First-principles data

Sc5Al3N8 (Pmmm)
functional: PET-OMAD-S (machine-learned potential)
shear modulus (VRH average): 165.1 GPa
Hill Young's modulus E_H: 394.2 GPa
ν_H: 0.194
longitudinal acoustic velocity (polycrystalline average): 10.12 km/s
S-wave velocity of the polycrystalline material: 6.234 km/s
Debye temperature derived from elastic moduli: 944.0 K

TaB (#63), -0.8% equibiaxial strain in (001)
functional: DFT-PBEsol
theoretical E_gap: 0.00 eV
experiment: unstrained TaB (Cmcm): band gap = 0 eV (a metal, no gap)

Cs6OTe2 (P-3m1)
functional: PBEsol+D3(BJ)
theoretical E_gap: 1.96 eV

MgHgZn3Te5 (R3m)
functional: DFT-PBEsol
theoretical E_gap: 0.47 eV

Zr3Ti3Al2Si (#189)
functional: DFT-r2SCAN
theoretical E_gap: 0.00 eV

Hf2ZrSeTe5 (P3m1), at 2 GPa
functional: rVV10
DOS within ~0.2 eV of E_F: 0.283 states/eV per atom

HfSn3O8 (#47)
functional: DFT-PBEsol
bulk elastic modulus: 200 GPa

Sr2Zn2Sb2O (P63/mmc)
functional: HSE12s
theoretical direct band gap: 1.773 eV

Hf3NbCN3 (Pmmm)
functional: DFT-HSE06
formation energy per atom: -1.45 eV per atom

CoNi3Al8 (Pm-3m)
functional: EAM (force field)
bulk elastic modulus: 106 GPa

3R-MoS2, -2.4% equibiaxial strain in (0001)
functional: CHGNet 0.3.0+D3(BJ) (machine-learned potential)
elastic strain energy: 15.85 meV/atom
average in-plane stress (tensile positive): -6.349 GPa

In3GaTe2Se2 (R3m), +1.5% shear strain between [1-100] and [11-20]
functional: HSE06+D3(BJ)
theoretical E_gap: 0.52 eV

SrBaAgBi (#216)
functional: DFT-r2SCAN
formation energy per atom: -0.75 eV per atom

SnPbGe2 (#115)
functional: DFT-r2SCAN
theoretical E_gap: 0.00 eV

Pb3Sn3S2Se4 (#164)
functional: DFT-r2SCAN
remark: doubtful: the gap is so narrow that the bands may be crossed or inverted
theoretical direct band gap: 0.057 eV

TiFe2In (Fm-3m)
functional: PBEsol+DMFT
largest screened d-shell local moment in the paramagnetic phase: 0.561 Bohr magnetons
highest instantaneous on-site magnetic moment of the d electrons: 1.829 Bohr magnetons
QP mass enhancement: 1.696

SrCu2 (#227)
functional: SevenNet-l3i5 (machine-learned potential)
remark: without LO-TO splitting
ω_max(Γ): 137 cm⁻¹

Ti4HfRu (#123)
functional: r²SCAN+rVV10
DOS within ~0.2 eV of E_F: 1.107 states/eV per atom

TiVGe (#129)
functional: DFT-r2SCAN
V/N: 15.0 Å³ per atom

AuYTe2 (#160)
functional: vdW-DF2
V/N: 38.6 Å³ per atom

MgTiZn (P4/nmm), on the lattice of MgHfZn
functional: DFT-r2SCAN
lowest Γ-point phonon frequency excluding acoustic modes (imaginary reported as negative): 95.23 cm⁻¹

NaLiAu2F8 (C2/m), +3.6% biaxial strain in the (001) plane, other dimensions held
functional: SevenNet-0 (machine-learned potential)
lowest Γ-point phonon frequency excluding acoustic modes (imaginary reported as negative): -104.2 cm⁻¹

Hf2Nb2CN2 (Imm2)
functional: DFT-PBEsol
V/N: 12.6 Å³ per atom

K2MgH3F (#71), under 1.5 GPa
functional: DFT-r2SCAN
ε(0): 6.4

Ti5WAu2 (#115)
functional: r²SCAN+D3(BJ)-ATM
theoretical E_gap: 0.00 eV

TaV3Ga4 (#8)
functional: r²SCAN+rVV10+SOC
remark: doubtful: it includes the strain energy of another functional's geometry
formation energy per atom: -0.22 eV per atom

CdHg5S2Se4 (#1)
functional: DFT-HSE06
excess enthalpy over a mechanical mixture of Cc Cd3SSe2 and Cc Hg3SSe2: -2.482 meV/atom

CdSn4Te5 (#139)
functional: revTPSS
DOS within ~0.2 eV of E_F: 0.101 states/eV per atom

K3H2F (#139)
functional: DFT-PBEsol
Debye temperature derived from elastic moduli: 319.9 K

ordered Hg0.5Mg0.5Se (#26)
functional: DFT-HSE06
V/N: 27.9 Å³ per atom

VCu (#221), keeping the VRu lattice
functional: HISS
DOS within ~0.2 eV of E_F: 0.258 states/eV per atom
avg. Fermi velocity v_F: 2.957 10⁵ m/s

Cs2SnHgBr6 (#148), +2.4% equibiaxial strain in (0001)
functional: MACE-MPA-0+D3(BJ) (machine-learned potential)
elastic strain energy: 4.321 meV/atom
average in-plane stress (tensile positive): 0.776 GPa